Computed values

compound, system, functional, remark, ΔE_uptake of the ligand [eV]
GaN(0001) at θ(F) = 0.75 ML with respect to top-layer Ga, "reaction Ga(hfac)* + F* + Hhfac(g) → Ga(hfac)2* + HF(g) at a top Ga atom (originally bonded to 3 N and 3 F), lateral cell area of 1.40 nm²", r2SCAN+rVV10, not checked against measurements; a state may be metastable; crowded by its periodic images; the polar slab has an unscreened field, 2.09
CuCl(110), "reaction Cu* + CH3CN(g) → Cu(CH3CN)* at a top Cu atom (originally bonded to 3 Cl), 1.60 nm² cell", rev-vdW-DF2//r2SCAN+rVV10, "not checked against measurements; the whole slab distorted, so it may not be the real surface", -0.83